Computed values

r2SCAN+rVV10 gives Tl2AgPaTe4 (P2/m) a nearest-neighbour Pa–Te distance of 2.94 Å, a nearest-neighbour Ag–Te distance of 3.02 Å and a nearest-neighbour Tl–Te distance of 3.36 Å.
DFT-r2SCAN gives La2Ni3RhGe4 (P-4m2) a nearest-neighbour Ni–Ge distance of 2.42 Å, a nearest-neighbour Rh–Ge distance of 2.47 Å and a nearest-neighbour La–Ge distance of 3.20 Å.
DFT-r2SCAN predicts that La2Ir3CuGe4 (P-4m2) has a nearest-neighbour Ir–Ge distance of 2.46 Å, a nearest-neighbour Cu–Ge distance of 2.52 Å and a nearest-neighbour La–Ge distance of 3.28 Å.
r2SCAN+U predicts that NiWO4 (C2/m) has a nearest-neighbour W–O distance of 1.74 Å and a nearest-neighbour Ni–O distance of 1.98 Å.
r2SCAN+rVV10 gives C7H13N3O3 (P2_1) a nearest-neighbour H–N distance of 1.03 Å, a nearest-neighbour C–H distance of 1.08 Å, a nearest-neighbour C–O distance of 1.23 Å and a nearest-neighbour C–N distance of 1.37 Å.
DFT-r2SCAN gives Ta2Co3Au2 (R-3m) a nearest-neighbour Ta–Co distance of 2.45 Å and a nearest-neighbour Co–Au distance of 2.60 Å.
DFT-r2SCAN predicts that La2MnIr3 (R-3m) has a nearest-neighbour Mn–Ir distance of 2.63 Å and a nearest-neighbour La–Ir distance of 3.04 Å.
r2SCAN+rVV10 predicts that RaCa4Te5 (C2/m) has a nearest-neighbour Ca–Te distance of 3.14 Å and a nearest-neighbour Ra–Te distance of 3.44 Å.
r2SCAN+U+rVV10 gives TlMnBr6 (C2/m) a nearest-neighbour Mn–Br distance of 2.48 Å and a nearest-neighbour Tl–Br distance of 2.66 Å.
r2SCAN+rVV10 gives C12H17NO3S (P-1) a nearest-neighbour C–H distance of 1.08 Å, a nearest-neighbour C–O distance of 1.24 Å, a nearest-neighbour C–N distance of 1.34 Å, a C–C nearest-neighbor distance of 1.39 Å and a nearest-neighbour O–S distance of 1.44 Å.
DFT-r2SCAN gives TaMn2Fe5 (I4/mmm) a Fe–Fe nearest-neighbor distance of 2.51 Å, a Mn–Mn nearest-neighbor distance of 2.51 Å and a nearest-neighbour Ta–Fe distance of 2.51 Å.
r2SCAN+rVV10 gives Ce6BiS12 (R-3) a nearest-neighbour Bi–S distance of 2.72 Å and a nearest-neighbour Ce–S distance of 2.77 Å.
r2SCAN+rVV10 gives C2H7NO2S (P2_1/c) a nearest-neighbour H–N distance of 1.02 Å, a nearest-neighbour C–H distance of 1.09 Å and a nearest-neighbour O–S distance of 1.44 Å.
r2SCAN+U+rVV10 predicts that CsAgMnBr4 (P21/m) has a nearest-neighbour Mn–Br distance of 2.47 Å, a nearest-neighbour Ag–Br distance of 2.67 Å and a nearest-neighbour Cs–Br distance of 3.48 Å.
DFT-r2SCAN predicts that CeRh2B2C (I4/mmm) has a nearest-neighbour B–C distance of 1.50 Å, a nearest-neighbour Rh–B distance of 2.18 Å and a nearest-neighbour Ce–C distance of 2.72 Å.
DFT-r2SCAN predicts that PbCdO3 (R-3) has a nearest-neighbour Pb–O distance of 2.15 Å and a nearest-neighbour Cd–O distance of 2.24 Å.